First-principles data

[r²SCAN+rVV10//rev-vdW-DF2] *Ru(CO)4 → *Ru(CO)3 + *CO on Ru(0001) (CO precoverage 7.9 nm⁻²), A = 1.02 nm² (remark: the same calculation in rev-vdW-DF2 missed its lab check on clean surfaces' barriers; only an estimate, as no saddle converged): TS energy vs. gas-phase reactant = -3.67 eV
[LDA on r²SCAN+rVV10 geometries] a shorted capacitor of tetragonal (P4mm) BaTiO3 (001) between Ru(0001) electrodes, 11 cation planes thick, ending in BaO, hcp Ru strained to fit the film, single domain (remark: the same calculation in HSE06 missed its lab check; an interface reacted): electron barrier height for polarization directed away from the interface = 0.37 eV, n-type Schottky barrier with polarisation pointing towards the interface = 0.47 eV, p-type Schottky barrier with polarisation pointing away from the interface = 1.41 eV, Φ_p (P pointing toward the interface) = 1.30 eV
[ωB97M-V/SMD//B3LYP-D4] aqueous cleavage of the Si-O bond of Si-OH at a corner of the cage Si4O6, whose other corners bear H (a cluster model of SiO2) by acid hydrolysis with H3O⁺, associative pathway, 3 additional explicit waters, etchant concentration 1 mol/L (remark: this method missed its lab check; probably too high, as the hydronium must stay beside the bond): ΔG(separated reactants → reactant complex) at 25 °C = 33.7 kJ/mol, Gibbs free energy change at 25 °C from the separated reactants to transition state 1 (Si-O bond-forming step) = 68.3 kJ/mol, relative free energy ΔG of the adduct IM1 at 25 °C (separated reactants taken as zero) = 62.0 kJ/mol, free energy of the hydrogen-transfer transition state TS2 with respect to the isolated reactants at 25 °C = 66.9 kJ/mol, Gibbs energy ΔG of the 2nd intermediate (addition complex) relative to the infinitely separated reactants at 25 °C = 65.7 kJ/mol, ΔG‡ for H transfer via TS3 measured from the separated reactants at 25 °C = 74.4 kJ/mol
[DD-r²SCAN] HfZrO4 (#7), complex of a lanthanum atom occupying a hafnium lattice site and a tungsten atom occupying a hafnium lattice site, chemically ordered alloy, most stable configuration at every charge state (remark: the supercell may bias an open shell's anisotropy; not checked against measurements): strain derivative of the formation energy in charge state 0 under tensile biaxial strain in the (001) plane = -182 meV/%, dE_f/dε (uniaxial stress ∥ [100], tensile ε > 0, q = 0) = -49 meV/%
[r2SCAN] amorphous ternary oxide containing indium and gallium in a mole ratio of 1 to 1, O atom (bonded to 3 Ga; 3.27 Å from the defect) at interstitial H (charge +1; as a hydroxyl; nearest metals Ga at 2.4 Å, Ga at 2.4 Å, In at 2.8 Å, In at 2.9 Å and Ga at 3.0 Å) (remark: such values missed their lab check; a learned potential made the glass; includes a lasting rearrangement of the glass): ¹⁷O quadrupole coupling C_Q (eQV_zz/h) = 3.93 MHz, EFG asymmetry parameter η = 0.72
[rev-vdW-DF2] CH2CHCH2 adsorbed on Al-terminated Ni2Al3(10-11): total net Bader charge summed over the adsorbate atoms = -1.88 e, adsorption-induced work function shift Δφ for a surface area of 1.21 nm² per adsorbate = 0.22 eV, highest harmonic vibrational frequency of the adsorbate = 2945 cm-1
[binary-encounter-Bethe (BEB) theory on G0W0 levels//ωB97X-D3(BJ)] gaseous SbH2(SiMe3), name: dihydrido(trimethylsilyl)antimony (remark: not checked against measurements): total ionisation cross section σ_ion for 10 eV electrons = 0.402 Å², total ionisation cross section σ_ion for 12 eV electrons = 1.50 Å², total ionisation cross section σ_ion for 15 eV electrons = 4.02 Å², total ionisation cross section σ_ion for 20 eV electrons = 8.89 Å², total ionisation cross section σ_ion for 30 eV electrons = 15.1 Å², total ionisation cross section σ_ion for 50 eV electrons = 19.0 Å²
[r2SCAN] P63mc 4H-SiC with 6.25% Mn occupancy of the C sublattice (3.0×10²¹ cm⁻³), periodic array of neutral dopants, hexagonal site beside 4 Si, at the undoped r2SCAN lattice, site symmetry m, no SOC (remark: not checked against measurements; another form is close in energy, and other methods may prefer it): theoretical first moment of the lowest majority-spin in-gap impurity band above the VBM = 0.45 eV, theoretical bottom of the lowest-lying majority-spin impurity band within the bandgap, relative to the VBM = 0.12 eV, theoretical top of the lowest impurity band in the majority-spin channel in the band gap, measured from the valence band maximum = 0.73 eV, occupancy of the lowest majority-spin impurity band in the band gap = 100 %, localization on Mn of the lowest majority-spin impurity band in the gap = 65 %, share of the lowest majority-spin impurity band in the gap residing on Mn's neighboring atoms = 12 %
[HSE06] wurtzite GaN, complex of an indium atom occupying a gallium lattice site and a lithium atom occupying a gallium lattice site, charge 0, spin 1, about C1 symmetry, nucleus: N with 3 Ga at 1.94 to 1.96 Å and 1 Li at 2.26 Å, with the most spin: isotropic part of the nitrogen-14 hyperfine tensor = 12.9 MHz, axial part b of the ¹⁴N hyperfine interaction (A∥ = a_iso + 2b) = 17.5 MHz, quadrupolar coupling constant C_Q for nitrogen-14 = 4.28 MHz, EFG asymmetry parameter η = 0.03, integrated spin magnetization in the atom's Voronoi volume = 0.754 electrons, PAW-sphere s spin population of the atom = 0.019 electrons
[LDA] (Ca, Ge) co-doped layered hexagonal AlN with 16.7% Ca and 16.7% Ge on the cation sites, layers held flat, fully relaxed, single Al32Ca8Ge8N48 SQS (remark: not checked against measurements): total energy difference with respect to the wurtzite phase = 245.9 meV per formula unit
[r²SCAN on r²SCAN+rVV10 geometries] p(2×2) asymmetric-dimer reconstruction of clean Si(100), C atom (bonded to 3 H and C; one of 6 alike) of intact adsorbed SiH2(NHtBu)2, at a coverage of 0.42/nm² (remark: at best metastable, as a reacted form is lower): Q_Bader of C (ground state) = 0.04 e, Bader charge of C with the core hole (hole charge included) = -1.07 e, increase in the adsorbate's Bader electron population with the core hole (an overestimate of the charge transfer) = 0.14, peak-to-peak variation of the initial-state carbon 1s shift among like atoms = 0.43 eV
[optB88-vdW on rev-vdW-DF2 geometries] bare (100) surface of TiN, ordered monolayer of the phosphonic acid C18H39O3P (R-PO(OH)2 → RPO3H* + ½ H2, R = octadecyl), 3.2 molecules/nm², 2 per cell (remark: not checked against measurements; noisy by about 0.05 eV): bare-surface work function Φ_0 = 3.19 eV
[r2SCAN] amorphous In-Zn oxide (In:Zn = 2:1), In atom (bonded to 6 O at 2.12 to 2.28 Å), defect-free, quenched sample 7 (remark: such values missed their lab check, which had only other elements; a learned potential made the glass): C_Q(¹¹⁵In) = -169 MHz, EFG asymmetry parameter η = 0.26
[B3LYP-D4/C-PCM] first transition state in the aqueous oxidation of the Si-Si bond of SiF2-Si on an edge of a ten-atom cage cut from silicon and capped with H, as on a (100) face (a cluster model of silicon) by H2O2 with HCl, 3 further explicit waters, etchant at 1 mol/L, its parts already together, multistep oxidation; at this point: Si-O forms and H transfer: interatomic distance r(Si-Si) for the bond to the departing group = 2.363 angstrom, imaginary frequency magnitude = 490 cm-1, internuclear distance of the nascent Si–O bond = 2.002 angstrom, entering group–reaction centre–leaving group angle = 85 deg
[r2SCAN] a-In–Ga–Zn–O with cation ratio In:Ga:Zn = 2:1:2, O atom (bonded to 2 In and 1 Zn; 3.02 Å from the defect) at interstitial H (charge -1; as H on metal; nearest metals Zn at 1.6 Å, Ga at 2.9 Å, In at 3.0 Å, Zn at 3.0 Å and In at 3.5 Å) (remark: not checked against measurements; a learned potential made the glass; usually not the lowest form at this charge; without the cell's charged background, about 0.2 eV higher per unit of positive charge; with the core hole its sign may differ): initial-state oxygen 1s core-electron binding energy minus its mean value in the film without defects = -0.56 eV, defect-induced initial-state shift in the O 1s binding energy of the same atom = -0.09 eV
[rev-vdW-DF2] bare (100) surface of MgO, ordered monolayer of the alcohol C8H18O (R-OH → RO* + H*, R = octyl, H* on a surface anion), 3.25 molecules/nm², 2 per cell (remark: this kind of calculation missed its lab check; such changes were mostly too negative; protons moved, so the layer isn't quite the equation's product): work function change upon coating (vacuum level shift, no band bending) = -0.11 eV
[HSE06] HfO2 (Pca21), La on Hf's site next to La on Hf's site, charge -1, spin 1/2, about C1 symmetry, nucleus: La with 8 O at 2.22 to 3.01 Å, part of the defect, 6.37 Å from the atom with the most spin (remark: this charge is never the stable one; the defect's images may have set the spin's place; the electron may be partly the host's own; the isotropic part lacks core polarization): ¹³⁹La A-tensor principal component (smallest in magnitude) = -0.36 MHz, intermediate-magnitude principal value of the ¹³⁹La hyperfine tensor = -0.73 MHz, lanthanum-139 principal hyperfine constant A_zz (largest in magnitude) = -0.86 MHz
[HISS] 2H-AlN, beryllium atom occupying an aluminum lattice site, total spin moment of 1 μB in the 0 charge state and 0 μB in the -1 charge state (remark: such values missed their lab check): relaxation energy in charge state 0, from the equilibrium geometry of charge state -1 = 1.39 eV, Huang–Rhys factor S for relaxation in charge state 0 from the geometry of charge state -1 = 26, effective vibrational quantum ħΩ at charge 0 along the generalized coordinate Q between charge states 0 and -1 = 50 meV, relaxation energy in charge state -1, from the equilibrium geometry of charge state 0 = 1.39 eV, Huang–Rhys factor S for relaxation in charge state -1 from the geometry of charge state 0 = 21, effective vibrational quantum ħΩ at charge -1 along the generalized coordinate Q between charge states 0 and -1 = 63 meV
[LDA on r²SCAN+rVV10 geometries] a shorted capacitor of polar (Pca21) Hf0.5Zr0.5O2 (001) between RuAl(110) electrodes, 8 cation planes thick, ordered alloy, CsCl-type RuAl strained to fit the film, abrupt single-domain model, polarization counted from cubic fluorite, with 1/2 O removed for each outermost cation at its top interface, at the top electrode (remark: the same calculation in r2SCAN+rVV10 missed its lab check; includes any change in the interface's bonding): change in electron Schottky barrier height on polarization reversal (P away from minus toward the electrode) = -0.21 eV
[rev-vdW-DF2] N2H4 adsorbed on Rh(211) precovered with 1.7 (Cp) per nm², 1.78 nm² cell (remark: this method missed its lab check on clean surfaces; the search may have missed a lower arrangement of the layer; the clean surface's cell may differ in width): shift in adsorption energy vs. the clean surface (positive if weaker) = 0.32 eV
[HSE06] interstitial O near the interface of HfO2/SiO2 on Si(110), 0.9 Å into the amorphous SiO2 from interface 3, the second interface of SiO2 with HfO2, bonded to 1 Hf + 1 O + 1 Si at charge 0, bonded to 1 Hf + 1 Si at charge -2 (remark: one site in one model): net spin moment, q = 0 = 0.00 μ_B, nearest-neighbor distance of the O atom, to O, charge state 0 = 1.466 angstrom, intrinsic atomic orbital (IAO) partial charge of O in charge state 0 = -0.49 e
[PBEsol] O segregated at the Σ5 (210)[001] symmetric tilt grain boundary in fcc Ag, areal solute density 1/0.75 nm⁻² (remark: only its sign in r2SCAN was checked against measurements): Rice-Wang ΔW_sep per solute, most favorable free-surface site on either side of the fracture (< 0 embrittling) = -0.57 eV
[ωB97M-V//ωB97X-D3(BJ)] gas-phase dissociation Mg(iPr)2⁺ → Mg(iPr)⁺ + iPr (remark: not checked against measurements): D(0 K) = 1.24 eV
[r²SCAN ΔSCF on HSE06 geometries] SiO2/relaxed Si0.25Ge0.75(001), added F atom (bonded to 1 Ge at 1.76 Å; 0.2 Å into the amorphous SiO2 from the interface) at a Ge dangling bond (backed by two Si and one Ge) with added F (charge 0; 0.6 Å into the Si0.25Ge0.75 from the interface) in a stack (remark: atoms' shifts narrowly missed their lab check; one small model of the interface; the alloy is an ordered stand-in): F 1s line position on the binding-energy scale (Si0.25Ge0.75 VBM at zero, calibrated to one measured line) = 684.04 eV
[r²SCAN+rVV10] clean Si(001)-2x1, Ge top layer, neutral Al atom on Si's site, surface supercell of 2.36 nm²: mean Al–host bond distance at a ninth-layer site = 2.42 angstrom
[r²SCAN-D4/SMD//B3LYP-D4] F⁻-mediated scission of the Si–O bond of Si(C6H5)(OH)2-OSiH3, a cluster model of a low-κ film or a silane monolayer, in water, associative pathway, 3 additional explicit waters, etchant concentration 1 mol/L (remark: this method missed its lab check): ΔG(separated reactants → reactant complex) at 25 °C = 0.4 kJ/mol, Gibbs free energy change at 25 °C from the separated reactants to transition state 1 (Si-F bond-forming step) = 27.7 kJ/mol, ΔG of the adduct intermediate with respect to the separate reactants at 25 °C = 27.2 kJ/mol, free energy of the second transition state (Si–O bond breaking) relative to the isolated reactants at 25 °C = 51.0 kJ/mol, relative free energy of the product complex (PC) at 25 °C, with the sum of the isolated reactants set to zero = 13.3 kJ/mol
[PBEsol on HSE06 geometries] monoclinic ZrO2, complex of a magnesium atom occupying a zirconium lattice site and a titanium atom occupying a zirconium lattice site, charge -1, spin 1/2, about C1 symmetry, nucleus: Ti with 7 O at 1.78 to 2.51 Å, part of the defect, 4.22 Å from the atom with the most spin (remark: not checked against measurements; this charge is never the stable one): e²qQ/h of ⁴⁷Ti = 21.1 MHz
[PBE0-D3(BJ)//ωB97X-D3(BJ)] product complex of the gas-phase abstraction MoHCp(CO)3 + O → MoCp(CO)3 + OH, on the triplet surface (remark: not checked against measurements): ΔH(298 K) relative to separated reactants = -257.0 kJ/mol
[HSE06] wurtzite BeO (P63mc), Li on Be's site next to a vacancy of O, in its lowest form at each charge (remark: not checked against measurements): charge-state +1 relaxation volume, Fermi level pinned to the valence band edge = 7.2 Å³, defect relaxation volume in charge state +1 at E_F = E_CBM = 15.2 Å³, biaxial strain coefficient of the formation energy ((001) plane, tensile strain positive) in charge state +1, Fermi energy at the valence-band maximum = -134 meV/%, strain derivative of the defect formation energy for uniaxial stress along [100] (tensile strain positive), charge state +1, E_F at the VBM, minimum over defect orientations = -73 meV/%, max. dE_f/dε over orientations (uniaxial stress ∥ [100], tensile ε > 0, q = +1, E_F = E_VBM) = -39 meV/%
[r2SCAN] AlAs (F-43m), Mg on Al's site at the As core of the 90° Shockley partial, Burgers vector 1/6⟨112⟩, line along ⟨110⟩, glide plane (111), core structure: glide set, with the double-period reconstruction, one defect per 16.1 Å of line (remark: this method missed its lab check in Si; includes the potential of a charged line, which depends on the cell): segregation energy to the dislocation for charge state -1, sign chosen so that positive means attraction = 0.80 eV
[r²SCAN on HSE06 geometries] hexagonal BN, complex of a beryllium atom occupying a boron lattice site and a nitrogen-on-boron antisite, expt. lattice, Q = 0, spin state S = 1/2, point symmetry ≈ Cs: total net spin on boron atoms = 0.12 electrons, total net spin on beryllium atoms = 0.01 electrons, total net spin on nitrogen atoms = 0.87 electrons
[r2SCAN] 4H-SiC (P63mc), N on C's site next to interstitial H, in its lowest form at each charge (remark: not checked against measurements): relaxation volume in charge state 0 = -0.1 Å³, strain derivative of the formation energy in charge state 0 under tensile biaxial strain in the (001) plane = 25 meV/%, strain derivative of the defect formation energy for uniaxial stress along [100] (tensile strain positive), charge state 0, minimum over defect orientations = -1 meV/%, rate of change of the formation energy with uniaxial-stress tensile strain along [100], q = 0, highest value over orientations = 32 meV/%